{"formula": "La3SbI3", "sg": "I4132", "xc": "r²SCAN+rVV10", "electrons per atom (filled shells, La 5d)": 2.2, "band centre from the Fermi level (filled shells, La 5d) [eV]": -2.85, "electrons per atom (filled shells, La 4f)": 0.2, "band centre from the Fermi level (filled shells, La 4f) [eV]": -2.30, "electrons per atom (filled shells, Sb 5s)": 1.4, "band centre from the Fermi level (filled shells, Sb 5s) [eV]": -9.59}
{"formula": "Ca2La3Pd2", "sg": "C2/m", "xc": "r2SCAN", "electrons per atom (filled shells, La 5d)": 2.3, "band centre from the Fermi level (filled shells, La 5d) [eV]": -1.47, "electrons per atom (filled shells, La 4f)": 0.1, "band centre from the Fermi level (filled shells, La 4f) [eV]": -1.99, "electrons per atom (filled shells, Pd 4d)": 9.3, "band centre from the Fermi level (filled shells, Pd 4d) [eV]": -3.48}
{"formula": "SrCu2Si", "sg": "Cmcm, No. 63", "xc": "r2SCAN", "electrons per atom (filled shells, Cu 3d)": 9.8, "band centre from the Fermi level (filled shells, Cu 3d) [eV]": -3.23, "electrons per atom (filled shells, Si 3p)": 3.6, "band centre from the Fermi level (filled shells, Si 3p) [eV]": -2.79}
{"formula": "Cu2PSe4", "sg": "I-42m", "xc": "r2SCAN", "electrons per atom (filled shells, Cu 3d)": 9.7, "band centre from the Fermi level (filled shells, Cu 3d) [eV]": -2.23, "electrons per atom (filled shells, P 3p)": 3.0, "electrons per atom (filled shells, Se 4p)": 4.5, "band centre from the Fermi level (filled shells, Se 4p) [eV]": -3.16}
{"formula": "NaLiMoO4", "sg": "Cmcm", "xc": "r2SCAN", "electrons per atom (filled shells, Mo 4d)": 3.4, "band centre from the valence band top (filled shells, Mo 4d) [eV]": -3.37, "electrons per atom (filled shells, O 2p)": 4.9, "band centre from the valence band top (filled shells, O 2p) [eV]": -1.61}
{"formula": "elpasolite-type (NH4)2NaFeF6", "xc": "r²SCAN+U", "electrons per atom (filled shells, Fe 3d)": 5.5, "band centre from the valence band top (filled shells, Fe 3d) [eV]": -4.93, "electrons per atom (filled shells, N 2p)": 4.2, "band centre from the valence band top (filled shells, N 2p) [eV]": -6.60, "electrons per atom (filled shells, H 1s)": 0.4, "band centre from the valence band top (filled shells, H 1s) [eV]": -6.62}
{"formula": "Pd4BiSb", "sg": "C2/m", "xc": "r2SCAN", "electrons per atom (filled shells, Sb 5s)": 1.6, "band centre from the Fermi level (filled shells, Sb 5s) [eV]": -9.80, "electrons per atom (filled shells, Sb 5p)": 3.2, "band centre from the Fermi level (filled shells, Sb 5p) [eV]": -4.31}
{"formula": "Hf9Re4Fe", "sg": "P6_3/mmc, No. 194", "xc": "r2SCAN", "electrons per atom (filled shells, Hf 5d)": 3.0, "band centre from the Fermi level (filled shells, Hf 5d) [eV]": -1.85, "electrons per atom (filled shells, Re 5d)": 6.0, "band centre from the Fermi level (filled shells, Re 5d) [eV]": -2.61, "electrons per atom (filled shells, Fe 3d)": 7.0, "band centre from the Fermi level (filled shells, Fe 3d) [eV]": -1.54}
{"formula": "CsScTeSe", "sg": "R3m, No. 160", "xc": "r²SCAN+rVV10", "electrons per atom (filled shells, Cs 5p)": 6.0, "band centre from the valence band top (filled shells, Cs 5p) [eV]": -9.30, "electrons per atom (filled shells, Sc 3d)": 1.6, "electrons per atom (filled shells, Te 5s)": 1.8, "band centre from the valence band top (filled shells, Te 5s) [eV]": -10.41, "electrons per atom (filled shells, Te 5p)": 4.9}
{"formula": "YMgGa6", "sg": "P4/mmm, No. 123", "xc": "r2SCAN", "electrons per atom (filled shells, Y 4d)": 2.4, "band centre from the Fermi level (filled shells, Y 4d) [eV]": -2.85, "electrons per atom (filled shells, Ga 4s)": 1.2, "band centre from the Fermi level (filled shells, Ga 4s) [eV]": -5.97, "electrons per atom (filled shells, Ga 4p)": 2.1, "band centre from the Fermi level (filled shells, Ga 4p) [eV]": -3.64}
{"formula": "CeZrF7", "sg": "P2_1, No. 4", "xc": "r²SCAN+U", "electrons per atom (filled shells, Ce 5d)": 0.9, "band centre from the valence band top (filled shells, Ce 5d) [eV]": -6.37, "electrons per atom (filled shells, Ce 4f)": 1.1, "band centre from the valence band top (filled shells, Ce 4f) [eV]": -0.27, "electrons per atom (filled shells, Zr 4d)": 1.5, "band centre from the valence band top (filled shells, Zr 4d) [eV]": -6.90}
{"formula": "Hf4GaSi3", "sg": "Pmm2, No. 25", "xc": "r2SCAN", "electrons per atom (filled shells, Hf 5d)": 3.2, "band centre from the Fermi level (filled shells, Hf 5d) [eV]": -2.40, "electrons per atom (filled shells, Ga 4s)": 1.0, "band centre from the Fermi level (filled shells, Ga 4s) [eV]": -7.43, "electrons per atom (filled shells, Ga 4p)": 2.4, "band centre from the Fermi level (filled shells, Ga 4p) [eV]": -3.41}